Relaxed structures from a DFT study of interstitial O in a stack of amorphous HfO2 between Ru(0001) electrodes

They can include metastable forms and reference structures, such as a clean host or a free molecule. Learned potentials proposed many of the starting structures, and made any amorphous part.

A periodic cell (Hf43O86Ru75), relaxed in HSE06:
204
Lattice="9.7515 0 0 0.3751 9.7442 0 0.8912 0.2495 27.3937" pbc="T T T"
Ru 4.952 1.559 0.017
Ru 2.964 3.411 0.034
Ru 9.43 0.272 0.086
Ru 2.301 0.888 0.105
Ru 7.538 2.219 0.092
Ru 5.753 4.097 0.076
Ru 8.279 4.748 0.11
Ru 9.038 7.311 0.083
Ru 1.912 8.068 0.056
Ru 0.377 2.768 0.165
Ru 2.687 4.999 2.017
Ru 5.29 5.657 2.041
Ru 3.431 7.57 2.038
Ru 6.06 8.229 2.036
Ru 3.808 0.419 2.069
Ru 6.425 1.09 2.058
Ru 4.544 3.035 2.055
Ru 7.91 6.267 2.073
Ru 0.804 6.919 2.064
Ru 8.664 8.867 2.088
Ru 1.558 9.524 2.088
Ru 9.039 1.723 2.153
Ru 1.923 2.381 2.164
Ru 7.192 3.648 2.205
Ru 9.804 4.338 2.152
Ru 9.41 0.197 4.204
Ru 2.329 0.83 4.185
Ru 4.928 1.504 4.187
Ru 7.546 2.13 4.224
Ru 0.405 2.812 4.208
Ru 3.06 3.516 4.196
Ru 5.647 4.147 4.171
Ru 8.306 4.778 4.212
Ru 1.22 5.431 4.188
Ru 3.804 6.04 4.199
Ru 6.417 6.714 4.197
Ru 9.059 7.36 4.21
Ru 1.919 8.004 4.204
Ru 4.56 8.664 4.179
Ru 7.163 9.299 4.178
Ru 1.934 2.349 6.23
Ru 3.783 0.396 6.318
Ru 6.409 1.067 6.326
Ru 9.044 1.703 6.313
Ru 4.548 3.052 6.336
Ru 7.127 3.672 6.313
Ru 9.796 4.342 6.316
Ru 7.924 6.239 6.303
Ru 0.789 6.926 6.327
Ru 3.437 7.561 6.333
Ru 6.032 8.214 6.33
Ru 8.66 8.868 6.349
Ru 1.531 9.518 6.316
Ru 2.683 4.973 6.365
Ru 5.303 5.629 6.366
Ru 2.293 0.846 8.331
Ru 4.957 1.576 8.318
Ru 7.431 2.175 8.322
Ru 0.518 2.809 8.251
Ru 3.025 3.372 8.348
Ru 1.95 8.047 8.309
Ru 7.113 9.366 8.347
Ru 9.422 0.158 8.422
Ru 5.658 4.068 8.353
Ru 8.318 4.576 8.373
Ru 1.168 5.44 8.388
Ru 6.493 6.76 8.425
Ru 8.993 7.341 8.374
Ru 4.502 8.597 8.354
Ru 3.78 6.073 8.48
O 1.759 2.49 9.967
O 7.725 7.141 10.225
O 6.579 0.438 10.332
O 8.639 3.53 10.36
O 1.145 5.433 10.522
O 9.229 0.234 10.616
O 3.619 6.05 10.791
Hf 8.837 5.514 10.941
Hf 1.979 7.444 10.934
Hf 5.599 6.483 11.009
Hf 9.807 2.094 11.102
Hf 2.688 4.065 11.162
Hf 8.184 8.839 11.484
O 4.013 2.553 11.584
O 6.815 5.057 11.603
O 9.787 7.416 11.705
O 2.525 9.162 11.762
Hf 5.596 1.341 11.861
O 6.128 8.218 11.875
O 1.003 3.516 12.223
O 7.057 0.453 12.991
O 8.79 5.38 13.007
O 9.275 1.676 13.111
O 3.244 4.421 13.082
O 2.194 6.95 13.092
O 5.988 2.933 13.201
O 5.226 6.256 13.161
O 4.412 0.569 13.269
O 2.19 1.745 13.719
Hf 6.93 4.699 13.687
O 8.315 8.156 13.654
Hf 2.815 9.496 13.659
Hf 9.999 6.832 13.829
Hf 4.023 2.704 13.899
Hf 6.159 8.011 13.923
Hf 0.665 3.073 14.222
Hf 3.519 6.032 14.323
O 0.907 8.827 14.459
Hf 8.425 0.451 14.619
O 1.211 5.08 14.643
O 4.214 8.208 14.608
O 8.28 3.787 14.979
O 6.872 6.335 14.961
O 4.63 4.385 15.176
O 9.875 1.611 15.625
O 4.498 1.766 15.695
O 6.454 8.744 15.847
O 2.243 3.197 15.885
O 9.583 6.683 15.909
O 2.28 0.146 16.021
O 2.621 6.82 16.014
O 7.408 1.462 16.136
O 8.951 8.96 16.445
Hf 4.708 9.628 16.49
Hf 1.208 8.397 16.595
Hf 1.28 5.212 16.712
Hf 7.64 7.109 16.715
Hf 4.189 3.375 16.932
Hf 7.988 3.315 16.975
Hf 1.395 1.769 17.216
O 10.014 3.593 17.428
O 3.06 4.857 17.742
O 7.876 5.324 17.669
O 5.407 6.479 17.671
O 5.995 3.596 17.763
Hf 7.562 0.307 17.904
O 5.575 0.601 18.025
O 1.256 6.858 18.012
O 3.834 8.75 18.039
O 3.246 1.898 18.147
O 1.066 9.79 18.169
Hf 3.401 6.834 18.424
O 7.584 8.097 18.496
O 8.204 2.077 18.597
Hf 6.209 5.26 18.997
Hf 4.428 0.837 19.705
O 8.702 9.782 20.035
O 4.382 6.074 20.059
O 2.48 7.631 20.105
O 7.456 6.21 20.347
Hf 1.105 9.148 20.28
O 8.535 4.002 20.391
O 1.741 4.791 20.366
O 5.554 8.744 20.422
O 6.177 1.388 20.743
O 10.378 1.589 20.697
O 5.699 4.12 20.66
Hf 9.739 5.556 20.68
O 9.596 7.578 20.685
Hf 7.525 8.214 20.678
Hf 8.359 2.033 20.795
O 3.244 9.807 20.78
O 3.729 2.464 20.967
Hf 3.43 4.55 21.352
Hf 4.044 7.786 21.45
Hf 6.963 5.032 22.048
Hf 2.115 1.482 22.155
O 5.818 6.8 22.273
O 1.332 9.294 22.322
Hf 5.421 2.355 22.364
O 7.389 3.055 22.488
O 9.019 5.521 22.532
O 2.997 6.215 22.465
O 8.677 1.117 22.771
O 2.17 3.457 22.792
O 7.725 8.429 22.783
O 4.929 4.23 22.966
O 4.063 1.101 23.105
O 4.067 8.315 23.441
Hf 9.468 9.028 23.593
O 7.038 5.356 24.131
O 10.383 7.277 24.084
O 1.773 1.292 24.212
Hf 6.216 7.458 24.193
Hf 8.086 2.148 24.424
Hf 2.687 6.854 24.362
O 6.091 2.347 24.489
O 9.442 3.617 24.48
Hf 9.162 5.731 24.648
Hf 1.729 3.245 24.823
Hf 3.894 9.922 24.842
Hf 5.441 4.284 25.051
O 4.642 6.26 25.105
O 8.588 0.329 25.238
O 1.648 5.307 25.178
O 7.963 7.33 25.296
O 5.684 9.062 25.32
O 3.657 3.5 25.352
O 2.572 8.533 25.451
Ru 4.689 6.301 27.333
Ru 1.989 5.599 27.366
Ru 7.406 6.966 27.36
Ru 5.467 8.947 27.387
Ru 8.147 9.627 27.381
